Calculated properties

[the study of a defect (r2SCAN+rVV10, against HSE06's band edges)] Hg2GeSiAs4 in I-4, interstitial H: defect's formation energy in mid-gap, under the growth that favours it = 1.11 eV
[the study of a defect (r2SCAN+rVV10, against HSE06's band edges)] tetragonal Zr2O2SeS in P4/nmm, No. 129, Y atom occupying a Zr lattice site: defect's formation energy in mid-gap, under the growth that favours it = 0.49 eV
[the study of a defect (r2SCAN, against HSE06's band edges)] orthorhombic CuHgTeBr in Pmma, No. 51, interstitial H: defect's formation energy in mid-gap, under the growth that favours it = 1.51 eV
[the study of a defect (r2SCAN, against HSE06's band edges)] NiHfS2 in P3m1, interstitial H: defect's formation energy in mid-gap, under the growth that favours it = 1.58 eV
[the study of a defect (r2SCAN+rVV10, against HSE06's band edges)] orthorhombic K3Na2In4I9 in Immm, No. 71, interstitial H: defect's formation energy in mid-gap, under the growth that favours it = 1.67 eV
[the study of a defect (r2SCAN+rVV10, against HSE06's band edges)] NaInS2 in R-3m, Cd on In's site: defect's formation energy in mid-gap, under the growth that favours it = 0.08 eV
[the study of a defect (r2SCAN+rVV10, against HSE06's band edges)] Na3SbO in P21, interstitial H: defect's formation energy in mid-gap, under the growth that favours it = 1.25 eV
[the study of a defect (r2SCAN, against HSE06's band edges)] tetragonal LiBeSnPN4 in I-4, No. 82, interstitial H: defect's formation energy in mid-gap, under the growth that favours it = 1.20 eV
[the study of a defect (r2SCAN+rVV10, against HSE06's band edges)] rhombohedral LiDyTe2 in R-3m, No. 166, interstitial H: defect's formation energy in mid-gap, under the growth that favours it = 1.73 eV, formation energy of interstitial H⁺ at the valence-band top = 1.20 eV
[the study of a defect (r2SCAN+rVV10, against HSE06's band edges, with one trapped carrier's self-interaction removed)] triclinic LiMgCd2ZnAlS6 in P1, No. 1, P atom occupying a S lattice site: defect's formation energy in mid-gap, under the growth that favours it = 0.88 eV
[the study of a defect (r2SCAN, against HSE06's band edges)] monoclinic ordered CuAlTe0.25S1.75 in Pm, No. 6, interstitial H: defect's formation energy in mid-gap, under the growth that favours it = 1.38 eV
[the study of a defect (r2SCAN+rVV10, against HSE06's band edges, with one trapped carrier's self-interaction removed)] zinc-blende ZnSe in F-43m, No. 216, Cu atom occupying a Zn lattice site: defect's formation energy in mid-gap, under the growth that favours it = 0.12 eV
[the study of a defect (r2SCAN+rVV10, against HSE06's band edges)] monoclinic ordered GeTe0.5S0.5 in P21/c, No. 14, interstitial H: defect's formation energy in mid-gap, under the growth that favours it = 1.35 eV
[the study of a defect (r2SCAN, against HSE06's band edges, with one trapped carrier's self-interaction removed)] Rb2BeSiO4 in F-43m, Rb vacancy: defect's formation energy in mid-gap, under the growth that favours it = -1.59 eV
[the study of a defect (r2SCAN, against HSE06's band edges)] Be3N2 in Ia-3, interstitial Cu: defect's formation energy in mid-gap, under the growth that favours it = 4.80 eV, mid-gap cost of interstitial Cu from its element = 4.80 eV
[the study of a defect (r2SCAN, against HSE06's band edges)] Ga3AlN4 in Pm, interstitial H: defect's formation energy in mid-gap, under the growth that favours it = 2.01 eV
[the study of a defect (r2SCAN, against HSE06's band edges)] tetragonal CuAlSi2As4 in I-4, No. 82, interstitial H: defect's formation energy in mid-gap, under the growth that favours it = 1.83 eV
[the study of a defect (r2SCAN, against HSE06's band edges)] α-NaAlO2 in R-3m, Sr on Na's site: defect's formation energy in mid-gap, under the growth that favours it = 0.97 eV
[the study of a defect (r2SCAN+rVV10, against HSE06's band edges)] trigonal zinc tin nitride in P31m, No. 157, O atom occupying a N lattice site: defect's formation energy in mid-gap, under the growth that favours it = -1.42 eV
[the study of a defect (r2SCAN, against HSE06's band edges)] orthorhombic ordered CdSe0.25S0.75 in Pmn21, No. 31, Cl atom occupying a S lattice site: defect's formation energy in mid-gap, under the growth that favours it = -0.27 eV
[the study of a defect (r2SCAN, against HSE06's band edges)] monoclinic Sr2InPaO6 in P21/c, No. 14, Na atom occupying a Sr lattice site: defect's formation energy in mid-gap, under the growth that favours it = 0.00 eV
[the study of a defect (r2SCAN, against HSE06's band edges)] rhombohedral ordered Ga1.5Al0.5O3 in R3, No. 146, interstitial F: defect's formation energy in mid-gap, under the growth that favours it = 4.49 eV, mid-gap cost of interstitial F from its element = 1.54 eV
[the study of a defect (r2SCAN+rVV10, against HSE06's band edges, with one trapped carrier's self-interaction removed)] PaOBr3 in C2/m, Zr on Pa's site: defect's formation energy in mid-gap, under the growth that favours it = 1.17 eV
[the study of a defect (r2SCAN, against HSE06's band edges)] tetragonal BeSi3As2 in I-4m2, No. 119, interstitial H: defect's formation energy in mid-gap, under the growth that favours it = 1.79 eV
[the study of a defect (r2SCAN+rVV10, against HSE06's band edges)] tetragonal MgBe12C5N2 in I-4m2, No. 119, interstitial H: defect's formation energy in mid-gap, under the growth that favours it = 2.22 eV
[the study of a defect (r2SCAN+rVV10, against HSE06's band edges)] InP in P42/mnm, interstitial H: defect's formation energy in mid-gap, under the growth that favours it = 1.46 eV
[the study of a defect (r2SCAN+rVV10, against HSE06's band edges)] cotunnite-type stannous chloride in Pnma, No. 62, interstitial H: defect's formation energy in mid-gap, under the growth that favours it = 1.56 eV, formation energy of interstitial H⁺ at the valence-band top = -0.40 eV
[the study of a defect (r2SCAN+rVV10, against HSE06's band edges)] AgIn3As2S2 in P-4m2, interstitial H: defect's formation energy in mid-gap, under the growth that favours it = 0.90 eV
[the study of a defect (r2SCAN, against HSE06's band edges)] orthorhombic BeGeP2 in Pna21, No. 33, interstitial H: defect's formation energy in mid-gap, under the growth that favours it = 2.00 eV
[the study of a defect (r2SCAN+rVV10, against HSE06's band edges)] tetragonal RbLiZnS2 in I-4m2, No. 119, P atom occupying a S lattice site: defect's formation energy in mid-gap, under the growth that favours it = 1.02 eV
[the study of a defect (r2SCAN+rVV10, against HSE06's band edges)] trigonal SiOS3 in P31, No. 144, N atom occupying an O lattice site: defect's formation energy in mid-gap, under the growth that favours it = 1.82 eV
[the study of a defect (r2SCAN, against HSE06's band edges, with one trapped carrier's self-interaction removed)] rhombohedral Tl8Ge5O14 in R-3c, No. 167, N atom occupying an O lattice site: defect's formation energy in mid-gap, under the growth that favours it = 2.05 eV